{"formula": "ScNbGa2", "sg": "P4/mmm", "case": "(110) surface, 6.1 Å film", "xc": "PBEsol", "mean NN distance [Å]": 2.820, "height difference between the highest and lowest nuclei in the film [Å]": 4.476, "minimum interatomic distance [Å]": 2.761}
{"formula": "ZnCuAgPt", "sg": "Pmm2", "case": "(110) surface, 4.5 Å film", "xc": "r2SCAN", "mean NN distance [Å]": 2.598, "height difference between the highest and lowest nuclei in the film [Å]": 2.537, "minimum interatomic distance [Å]": 2.562}
{"formula": "PdCoFe2", "sg": "P4/mmm", "case": "(110) surface, 5.8 Å film", "xc": "PBE", "mean NN distance [Å]": 2.464, "height difference between the highest and lowest nuclei in the film [Å]": 3.946, "minimum interatomic distance [Å]": 2.371}
{"formula": "HfSiC2", "sg": "P63mc", "case": "(11-20) surface, 5.0 Å film", "xc": "PBE", "mean NN distance [Å]": 1.917, "height difference between the highest and lowest nuclei in the film [Å]": 3.506, "minimum interatomic distance [Å]": 1.790}
{"formula": "NiCr3Sb4", "sg": "P-3m1", "case": "(10-10) surface, 10.3 Å film", "xc": "PBEsol", "mean NN distance [Å]": 2.620, "height difference between the highest and lowest nuclei in the film [Å]": 9.179, "minimum interatomic distance [Å]": 2.516}
{"formula": "HfCoNiSi2", "sg": "I-4m2", "case": "(100) surface, 7.5 Å film", "xc": "PBE", "mean NN distance [Å]": 2.321, "height difference between the highest and lowest nuclei in the film [Å]": 6.022, "minimum interatomic distance [Å]": 2.203}
{"formula": "MgZr2TiBi2", "sg": "Immm", "case": "(100) surface, 6.3 Å film", "xc": "PBE", "remark": "doubtful: the cell's symmetry or starting geometry may have kept it from a lower structure", "mean NN distance [Å]": 2.927, "height difference between the highest and lowest nuclei in the film [Å]": 4.943, "minimum interatomic distance [Å]": 2.801}
{"formula": "B19 TiPt", "sg": "Pmma", "case": "(100) surface, 4.6 Å film", "xc": "PBE", "mean NN distance [Å]": 2.635, "height difference between the highest and lowest nuclei in the film [Å]": 2.548, "minimum interatomic distance [Å]": 2.635}